At the r2SCAN level, an interstitial Hf atom in amorphous hydrogenated silicon nitride, a-SiN:H, containing 20 at.% H (charge state q = +1, lowest-energy site per supercell, averaged over supercells) (remark: this method missed its lab check; the glass is a bond-switching model; charge or spin leaves the guest in some cells) shows a distance from Hf to its nearest neighbor of 1.91 Å.

At the PBEsol level, Hf_Au at the 1/2⟨110⟩ edge dislocation in gold (Au) (Fm-3m) (1/2⟨110⟩(111) slip system, dislocation line along ⟨112⟩, one defect every 10.0 Å along the dislocation) shows a distance between Hf and its closest neighboring atom at the core of 2.81 Å, a q_Löwdin(Hf) at the dislocation core of -0.13 e, a distance of the lowest-energy site from the dislocation core centre of 1.5 Å and an excess Voronoi cell volume at its preferred segregation site in the solute-free core of 4.0 %.